| formula | space group | system | theory | remark | result |
|---|---|---|---|---|---|
| vacancy-compensated Mg-doped Pca2₁ ZrO₂, Mg on 3.12% of cation sites and vacancies on 1.56% of O sites | - | single-domain (001) epitaxial film at -1% in-plane biaxial strain, single Zr₃₁MgO₆₃ SQS, 1 ∥ long axis, 3 ∥ polarization defined relative to the fluorite phase | DFT-r2SCAN | not checked against measurements | effective piezoelectric coefficient d33,f of a clamped film along the film normal -2.38 pm/V |
| zinc-blende GaAs | F-43m | Bi on As's site, neutral | DFT-PBEsol | - | Bi self-force constant (same in all directions) 10.5 eV/Å² |
| wurtzite ZnO with La on 4.17% of the cation sites and compensating vacancies on 2.08% of the cation sites | - | stress-free, one quasi-random Zn45La2O48 cell | DFT-PBEsol | not checked against measurements | thickness-extensional coupling factor squared, k_t² 8.0 % |
| InP (indium phosphide) | F-43m | slip by 1/6[11-2] on (111), slip between the narrowly spaced planes (glide set), 2×10²⁰ conduction electrons per cubic centimetre | PBEsol on r²SCAN geometries | not checked against measurements | γ_us (normal relaxation only) 1104 mJ/m²; GSFE at full slip (normal relaxation only) 21.8 mJ/m² |
| isolated neutral K–Te atom pair | - | pair potential normalized to the Coulomb repulsion of the bare nuclei, lowest electronic state obtained | scalar-relativistic r²SCAN | not checked against measurements | Coulomb screening function at an internuclear distance of 0.6 Å 0.0429; Coulomb screening function at an internuclear distance of 0.7 Å 0.0298; Coulomb screening function at an internuclear distance of 0.8 Å 0.0216; Coulomb screening function at an internuclear distance of 0.9 Å 0.0162; Coulomb screening function at an internuclear distance of 1 Å 0.0123; Coulomb screening function at an internuclear distance of 1.1 Å 0.00940 |
| clean (0001)-oriented α-Al₂O₃ slab | - | reaction Al* + 3 HCl(g) + NH3(g) → Al vacancy holding 3 H + AlCl3(NH3)(g) at a top Al atom (originally bonded to 3 O), in-plane supercell area: 1.37 nm2 | ωB97M-V//r²SCAN+rVV10 | not checked against measurements | overall ΔE per removed atom -2.91 eV |
| 0.25 ML O(fcc)/Ir(111)-(2×2) | - | surface O atom (bonded to 3 Ir, and to Zr of the adsorbate; 0.1 Å above the adsorbate-free surface's top heavy atom) beside intact adsorbed Zr(NMe2)4, surface coverage 0.98 nm⁻² | r²SCAN+rVV10 | - | minimum O–Ir bond length 2.09 Å; d_max(O–Ir) 2.11 Å; interatomic distance of the O-Zr bond (substrate to adsorbate) 2.26 Å |
| Ta substituting for one Mo atom at a depth of 5.0 Å in Si-terminated tetragonal MoSi₂(112) | - | - | rev-vdW-DF2 | this method missed its lab check on pure metals | substitution energy of Ta for Mo relative to bulk Ta and bulk Mo 0.51 eV |
| HCOO(a) → CO₂(a) + H(a) on the Rh(111) surface with a preadsorbed fluorine density of 11.9 atoms/nm² | - | periodic surface cell of 1.01 square nanometres | RPBE//rev-vdW-DF2 | the barrier may be too high, as the path starts above the reactants' lowest state; the saddle is mainly another motion than the bond's breaking; it binds differently on the clean surface | transition-state energy relative to that on the clean surface, both referenced to the gas phase 1.49 eV |
| dissociation of adsorbed SiH₂Cl₂ into SiHCl₂* and H* on Si-terminated NbSi₂(10-12) | - | - | optB88-vdW//rev-vdW-DF2 | not checked against measurements | ΔE_rxn (species adsorbed separately) -0.50 eV |
| clean Ru(0001) | - | reaction SiH3(NiPr2) → SiH2(NiPr2)* + H* (SiH3(NiPr2) = (diisopropylamino)silane) at a full inhibitor layer of butanethiol (bound by BuSH → C4H9S* + ½ H2; 5.7 per nm²), less one molecule per cell,, 1.57 nm² periodic slab model | rev-vdW-DF2//r²SCAN+rVV10 | not checked against measurements; the top may be a constrained point on the way into the layer | E_TS relative to the separated reactants 0.50 eV |
| clean Mo(110) | - | surface Mo atom (bonded to 10 Mo, and to Si of the adsorbate; 0.1 Å above the adsorbate-free surface's top heavy atom) beside the adsorbed product of the step SiH2Cl2 → SiH2Cl* + Cl*, surface coverage 0.89 nm⁻² | RPBE ΔSCF on r²SCAN+rVV10 geometries | its lab check passed, but had no case like this; the product may have lower forms | Mo 3d5/2 XPS peak position on a Fermi-referenced binding-energy scale calibrated with one measured line 227.65 eV; Mo 3d5/2 binding energy shift relative to the substrate peak -0.25 eV |
| zincblende Ge₀.₅Si₀.₅ | F-43m | substitutional Ta on the Si site, using elemental reference phases for the atomic chemical potentials | rev-vdW-DF2 with HSE06 band edges | not checked against measurements | defect formation energy E^f for a mid-gap Fermi level 3.03 eV; most stable charge state with the Fermi level at midgap 0.00 e |
| La3In4Ge | I4/mcm | r2SCAN structure | r²SCAN + Boltzmann transport with a constant mean free path | this method missed its lab check; the mean Hall coefficient's sign depends on the scattering that is assumed; the bands' parts of the mean Hall coefficient nearly cancel, so unequal scattering could change even its sign | weak-field ordinary Hall coefficient at 295 K with the magnetic field along the a axis -0.569 ×10⁻¹⁰ m³/C; low-field ordinary Hall coeff. (295 K, B ∥ c, n-type negative) 7.03 ×10⁻¹⁰ m³/C; ordinary Hall effect (OHE) coefficient averaged over orientations at 295 K (weak field, negative for electrons) 1.96 ×10⁻¹⁰ m³/C |
| MgO (magnesium oxide) | Fm-3m | cleavage on the (100) plane, both surfaces Mg–O terminated, initial interplanar distance 2.10 Å at the cleavage plane | DFT-r2SCAN | on a k-mesh that may miss the band edges | calculated E_g with the two halves rigidly pulled apart by 1.05 Å 4.41 eV; calculated E_g with the two halves rigidly pulled apart by 1.4 Å 4.03 eV; calculated E_g with the two halves rigidly pulled apart by 1.9 Å 3.67 eV; calculated E_g with the two halves rigidly pulled apart by 2.6 Å 3.45 eV; calculated E_g with the two halves rigidly pulled apart by 3.6 Å 3.43 eV |
| gas-phase ligand exchange Pt(CH3)2(cod) + Si2H6 → PtH(CH3)(cod) + CH3SiH2SiH3 | - | cod: 1,5-cyclooctadiene | r²SCAN-D4//ωB97X-D3(BJ) | not checked against measurements; part of the path wasn't followed, so the barrier may be higher | relative enthalpy ΔH of the singlet TS in step 1 of 2 at 298 K (separated reactants as zero) 54.0 kJ/mol |
| wurtzite AlN containing 4.17 at.% boron relative to total cations | - | (0001) film, ε_xx = ε_yy = +2%, single SQS cell (Al₄₆B₂N₄₈) | DFT (LDA) | the same calculation in r2SCAN+rVV10 missed its lab check | thickness-extensional coupling factor squared, k_t² 13.1 % |
| amorphous indium gallium zinc oxide with an atomic ratio of In:Ga:Zn = 1:1:2 | - | Ga atom (bonded to 4 O at 1.83 to 1.88 Å), defect-free, melt-quenched sample 5 | HSE06 on r²SCAN geometries | such values missed their lab check; a learned potential made the glass | ⁷¹Ga quadrupolar coupling constant C_Q -9.6 MHz |
| antiparallel BL HfSe₂ in the AbC AcB → AbC BaC sliding transition | - | under +4% biaxial strain, stacking listed bottom to top, anions in uppercase | r²SCAN+rVV10 | this method missed its lab check | Frenkel–Kontorova width of a shear-type domain wall 4.51 nm |
| wurtzite CoO(0001) with 5.7 bridging OH per nm² (a model of native cobalt oxide) | - | reaction O-H* + MoO2Cl2 → O-MoO2Cl* + HCl, lateral cell area 1.40 nm², under 10 Pa of gas | transition-state theory on rev-vdW-DF2//r²SCAN+rVV10 | this method missed its lab check on sticking probabilities; a lower path may exist; a structure isn't fully relaxed; includes a rearrangement of the surface; other bonds change too; the adsorbed product is no minimum; this method nearly closes the oxide's gap | log10 of the net rate per site in s⁻¹ at 150 °C, for this reaction in the absence of competing ones -3.6; log10 of the net rate per site in s⁻¹ at 250 °C, for this reaction in the absence of competing ones -0.6; log10 of the net rate per site in s⁻¹ at 350 °C, for this reaction in the absence of competing ones 1.4; log10 of the net rate per site in s⁻¹ at 450 °C, for this reaction in the absence of competing ones 2.9 |
| the aqueous equilibrium [MoO2(OH)2(H2O)] + C2H6O2 ⇌ [MoO2(C2H5O2)(OH)(H2O)] + H2O | - | ligand, in any protonation state: ethylene glycol | PBE0-D3(BJ)/SMD//B3LYP-D4 with 12 explicit outer waters | not checked against measurements, and ωB97M-V/SMD's mean absolute error on binding constants is 1.8 log units | log_10 K (25 °C) 4.9 |
| aqueous conversion of [Co(OH)2(H2O)4]⁺ (octahedral, singlet) to [Co(OH)2(H2O)4]⁺ (octahedral, quintet) | - | - | r²SCAN-D4/SMD//B3LYP-D4 with no outer waters | not checked against measurements | standard free energy change ΔG° at 25 °C -2.7 kJ/mol |
| amorphous In-Ga-Zn oxide (In:Ga:Zn = 5:1:3) | - | O atom (bonded to 2 In and 2 Zn at 1.98 to 2.25 Å), defect-free, quenched sample 2 | LAK on r²SCAN geometries | such values missed their lab check; a learned potential made the glass; the sign means little, as η is near 1 | NQCC C_Q for ¹⁷O 2.31 MHz |
| the intrinsic stacking fault on (111) in a random fcc Au0.917Ni0.083 alloy | - | without segregation | PBEsol on r²SCAN geometries | the same calculation in r2SCAN missed its lab check | areal fault energy 49.5 mJ/m² |
| gas-phase dissociative ionization e⁻ + Nb(NtBu)F3 → NbF3⁺ + NtBu + 2 e⁻ | - | - | r²SCAN-D4//ωB97X-D3(BJ) | not checked against measurements | minimum energy thermochemically required for the reaction at 0 K 13.80 eV |
| gas-phase reaction Ga(NEtMe)3 → GaH(NEtMe)2 + MeN=CHMe | - | - | PBE0-D3(BJ) | - | magnitude of the imaginary frequency at the transition state 665 cm-1; C-H distance of the breaking bond at the TS 1.665 Å; Ga-N distance of the breaking bond at the TS 2.045 Å; Ga-H distance of the forming bond at the TS 1.712 Å |
| atomic Cl adsorbed on Al-terminated θ-CuAl2(001) precovered with 10.9 N per nm² | - | periodic surface cell of 1.46 square nanometres | rev-vdW-DF2 | the surface itself rearranges; may include a further rebuilding of the surface | d_min(Cl–Al), adsorbate Cl to surface Al 2.35 Å |
| substitutional Cu on Ni sites at the Σ3 (112)[1-10] STGB in CsCl-structured NiAl | - | 4.98 solutes per nm² of boundary | PBEsol + Landauer transport | the same calculation in r2SCAN missed its lab check on pure metals' clean boundaries; may not be converged | solute-induced increase in specific grain boundary resistance 0.028 fΩ m²; specific resistance (resistance × area) 0.309 fΩ m²; average electron reflection coefficient 24.5 %; Landauer–Büttiker conductance per unit area 0.7929 ×10¹⁵ S/m² |
| near-interfacial V_O with a neighboring 2 O → 2 N substitution in the a-SiO₂/a-InGaZnO₄ stack (model 2) | - | depth in a-InGaZnO₄ = 0.5 Å, relative to interface 2 | DFT-r2SCAN | one site in one model; shallow levels aren't counted; the defect moves or rebonds away from this site; includes a wider rearrangement of the stack | most stable defect charge state with the Fermi energy at the amorphous InGaZnO₄ valence-band edge 4 e; q(E_F = E_CBM), a-InGaZnO₄ 0.00 e |
| amorphous In-Zn oxide (In:Zn = 1:1) | - | O atom (bonded to 3 In and 1 Zn; 3.92 Å from the defect) at an O vacancy holding two H (charge +2; as one H on metal and a hydroxyl; the missing O was bonded to 4 In; nearest metals In at 2.0 Å, In at 2.1 Å, In at 2.4 Å, In at 2.6 Å and In at 3.5 Å) | DFT-r2SCAN | not checked against measurements; a learned potential made the glass; without the cell's charged background, about 0.2 eV higher per unit of positive charge; with the core hole its sign may differ | initial-state O 1s core-level shift (CLS) from the mean O binding energy in the defect-free film 0.26 eV; ΔE_B(O 1s, initial state) with respect to the same site in the defect-free cell -0.03 eV |
| amorphous indium gallium zinc oxide with an atomic ratio of In:Ga:Zn = 10:1:1 | - | In atom (bonded to 5 O at 2.06 to 2.24 Å), defect-free, melt-quenched sample 3 | DFT-r2SCAN | such values missed their lab check, which had only other elements; a learned potential made the glass | ¹¹⁵In nuclear quadrupole coupling constant (C_Q) -253 MHz; EFG tensor asymmetry 0.76 |
| LuPtSi (lutetium platinum silicide) | Pnma | r2SCAN-relaxed structure, b < a < c | r²SCAN + Boltzmann transport with a constant relaxation time | this method missed its lab check on Hall coefficients for a constant mean free path; so anisotropic that a polycrystal's value can lie far from the mean | weak-field ordinary Hall coefficient at 295 K with the magnetic field along the a axis 5.98 ×10⁻¹⁰ m³/C; low-field Hall coefficient R_0 for H ∥ b at T = 295 K 0.849 ×10⁻¹⁰ m³/C; low-field ordinary Hall coeff. (295 K, B ∥ c, n-type negative) 3.32 ×10⁻¹⁰ m³/C; ordinary Hall effect (OHE) coefficient averaged over orientations at 295 K (weak field, negative for electrons) 3.38 ×10⁻¹⁰ m³/C |